r2SCAN gives the C_N–Be_Al pair in wurtzite aluminium nitride (charge +4, C1 symmetry, local vibrational mode: the 2nd highest of 3, shared by the defect's Be and C) a share of the mode's kinetic energy (on the defect's C) of 0.53, a share of the mode's kinetic energy (on the defect's Be) of 0.15, a share of the mode's kinetic energy (on an N 1.43 Å from the defect's C) of 0.15, a share of the mode's kinetic energy (on an N 1.37 Å from the defect's C) of 0.10, a share of the mode's kinetic energy (on an N 1.60 Å from the defect's Be) of 0.02 and an angle of the motion from the c axis (for the defect's C) of 18 degrees.
HISS gives O on As's site next to a vacancy of Ga in zinc-blende GaAs (F-43m) (net spin 2 μB at charge 0 and 1 μB at charge -1) (remark: the carrier changes its orbital on the way; from an extrapolated curve; such barriers missed their lab check, and real ones can be far lower) a classical capture barrier from the configuration-coordinate curves (electron capture at charge 0) of 0.64 eV and a classical capture barrier from the configuration-coordinate curves (hole capture at charge -1) of 0.05 eV.
r2SCAN with semicore states gives a Ga atom (bonded to 4 O at 1.84 to 1.89 Å) in a-In–Ga–Zn–O with cation ratio In:Ga:Zn = 2:1:3 (pristine, quenched model 4) (remark: such values missed their lab check; a learned potential made the glass) a quadrupole coupling C_Q of ⁷¹Ga of -18.9 MHz.
LAK with a full core hole on r2SCAN geometries gives an O atom (neighbours Ga at 1.83 Å (which has 3 O), Ga at 1.88 Å (4 O), Zn at 2.01 Å (4 O); 1.74 Å from the defect) at an O vacancy (charge 0; the missing O was bonded to 1 In, 1 Ga and 1 Zn; nearest metals Zn at 2.1 Å, In at 2.3 Å, Ga at 2.5 Å, Ga at 2.6 Å and Zn at 3.2 Å) in a-In–Ga–Zn–O with cation ratio In:Ga:Zn = 3:2:1 (broadening width 1 eV, energies corrected to reproduce the experimental peak in ZnO) (remark: not checked against measurements; a learned potential made the glass) a peak cross-section of the O K-edge absorption (1st of 4 peaks) of 0.80 Mb, a peak cross-section of the O K-edge absorption (2nd of 4 peaks) of 0.99 Mb, a peak cross-section of the O K-edge absorption (3rd of 4 peaks) of 0.57 Mb and a peak cross-section of the O K-edge absorption (4th of 4 peaks) of 0.50 Mb.
rev-vdW-DF2 on r2SCAN+rVV10 geometries predicts that isolated Al atom on a suspended pristine 1T-ZrS2 monolayer (remark: not checked against measurements; may not be converged) has a barrier to pass through the sheet from its deepest site of 2.79 eV.
r2SCAN on HSE06 geometries predicts that the Lu_Hf–F_O pair in m-hafnium(IV) oxide (charge -1, spin 1/2, on the O site with 3 Hf at a mean 2.08 Å, about C1 symmetry, nucleus: Hf with 7 O at 2.07 to 2.25 Å, 3.2 Å from the atom with the most spin) (remark: hardly checked against measurements for such a metal; the orbital term is left out, and may be large; the isotropic part lacks core polarization) has an isotropic ¹⁷⁷Hf hyperfine coupling a of -25.4 MHz and an axial ¹⁷⁷Hf hyperfine coupling b (A∥ = a + 2b) of 5.13 MHz.
HSE06 gives a Bi_Cd center in zinc-blende cadmium monosulfide a distance from the Bi atom to its nearest neighbour, S (charge +1) of 2.66 Å and a displacement of the Bi atom from the lattice site (charge +1) of 0.09 Å.
r2SCAN on HSE06 geometries predicts that the N_O–N_O pair in HfSiO4 (hafnium(IV) silicate) (No. 141) (charge +1, spin 1/2, about C1 symmetry, nucleus: O with 1 Si at 1.61 Å and 2 Hf at 2.13 to 2.30 Å, 2.83 Å from the atom with the most spin) (remark: a lower, rearranged state exists; in a test radical the isotropic part was over 25% off the all-electron value) has an isotropic ¹⁷O hyperfine coupling a of -4.11 MHz and an axial ¹⁷O hyperfine coupling b (A∥ = a + 2b) of -3.29 MHz.